compound	symmetry	functional	lowest zone-center optical phonon frequency (negative if imaginary) [cm-1]
monoclinic Cu10InSn	C2/m	r2SCAN	45.14